Computed values

Ti3HfC4 (Cmmm); PBEsol; volume: 11 Å³/atom
triclinic C12H12Cl4AgN2 (P-1, triclinic); HSE06+D3(BJ) (remark: doubtful: a missing or small moment may come from starting with too little spin, or none); density of states within about 0.4 eV of the Fermi level: 0.078 states/eV per atom
tetragonal Hg2ZnSe2Te (I-4m2, tetragonal); PBEsol; density: 7.342 g/cm³; mean distance to the nearest neighbour: 2.598 Å; lattice constant a: 4.301 Å; mean distance from the Hg site to its 4 nearest neighbours: 2.724 Å
monoclinic RhCo2Cu2Al5 (C2/m, monoclinic); r2SCAN; formation energy: -0.4 eV/atom
cubic TlCuF3 (Pm-3m, cubic); r2SCAN; formation energy: -1.9 eV/atom
orthorhombic Zr4AlCN4 (Imm2, orthorhombic); N12 (remark: doubtful: it includes the strain energy of another functional's geometry); formation energy: -1.3 eV/atom
tetragonal Pt2Cu3 (I4/mmm, tetragonal); HSE06; density of states within about 0.2 eV of the Fermi level: 0.293 states/eV per atom; shear modulus (Hill average): 48.48 GPa; Young's modulus (Hill average): 133.2 GPa; elastic constant C11: 273.4 GPa; elastic constant C12: 122.2 GPa; elastic constant C13: 170.2 GPa
rhombohedral Ca2HfBiO6 (R3, rhombohedral), uniaxial strain ε = +3% along [1-100]; MACE-MPA-0 (machine-learned potential); energy relative to the unstrained cell: 6.365 meV/atom; uniaxial stress, positive in tension: 4.745 GPa
triclinic CuZn2P2O8 (P-1, triclinic); r2SCAN; formation energy: -2.0 eV/atom
trigonal Zn7HgSe7Te (P3m1, trigonal); r2SCAN; theoretical smallest direct gap: 0.641 eV
Sr2SnSb2 (Immm); r2SCAN; formation energy: -0.9 eV/atom
orthorhombic VSi2C3 (Cmc21, orthorhombic), Cmc21 ordering, 33% unlike pairs; r2SCAN; volume: 11 Å³/atom